Calculated properties

- N vacancy with 2 H atoms added near the interface between Al₂O₃ and GaN(0001), 4.1 Å into the GaN from interface 1, the Ga face, (0001), of GaN against Al2O3: HSE06 hybrid DFT (remark: one site in one model; not checked against measurements) binding energy (positive if bound) relative to 2 separate atoms of interstitial H 5.1 Å into the GaN (Fermi level at the VBM of GaN) -0.95 eV, binding energy (positive if bound) relative to 2 separate atoms of interstitial H 5.1 Å into the GaN (Fermi level at mid-gap of GaN) 1.42 eV, binding energy (positive if bound) relative to 2 separate atoms of interstitial H 5.1 Å into the GaN (Fermi level at the CBM of GaN) 2.92 eV